Computed values

With PBEsol, we obtain for a Cd-on-Au substitution (Cd(Au)) in AuAgF₆ (#148) (1 of 4 replaced) a refractive index at 193 nm of 1.025.

With r²SCAN+rVV10, we obtain for Sn4Zn4Te5Se3 (Cmm2) a refractive index at 193 nm of 1.402 and an extinction coefficient at 193 nm of 2.056.

With MS0, we obtain for Mg2HfZrRh2Ga2 (P-4m2) a refractive index at 193 nm of 1.202 and an extinction coefficient at 193 nm of 2.119.

Calculations on YCuMo2O8 (P-1) with r2SCAN yield a refractive index at 193 nm of 1.713 and an extinction coefficient at 193 nm of 0.876.

Calculations on SrAu₃Ga (#129) with PBEsol (remark: doubtful: two programs disagree under PBEsol) yield a refractive index at 193 nm of 1.268.

Calculations on ZrCuIn (#216) with PBEsol (remark: doubtful: two programs disagree under PBEsol) yield a refractive index at 193 nm of 1.332 and an extinction coefficient at 193 nm of 2.461.

Measurements on Mg2Si (Fm-3m) find a refractive index of 3.65. With SCAN, we obtain for Mg2Si (Fm-3m) (remark: doubtful) a refractive index at 193 nm of 0.434.

Calculations on a K-on-Sr substitution (K(Sr)) in SrAu₄In (#216) (doped with 25% potassium) with SCAN yield a refractive index at 193 nm of 1.348 and an extinction coefficient at 193 nm of 1.496.

Calculations on Ru₃Pt₅Al₈ (#221) with v2-sregTM yield a refractive index at 193 nm of 2.639 and an extinction coefficient at 193 nm of 1.826.

Calculations on Li8Rh4AlGa3 (P-43m) with r2SCAN (remark: doubtful: two programs disagree under PBEsol) yield a refractive index at 193 nm of 1.129.

With PBEsol, we obtain for Zn₂HfO₄ (#55) a refractive index at 193 nm of 2.103, an extinction coefficient at 193 nm of 1.477 and a long-wavelength refractive index (mean over directions) of 2.155.

With PBEsol, we obtain for zeta′-Au₅Sn (remark: doubtful: two programs disagree under PBEsol) a refractive index at 193 nm of 1.589.

Calculations on PtBiAs (#198) with PBEsol yield a refractive index at 193 nm of 1.291 and an extinction coefficient at 193 nm of 2.273.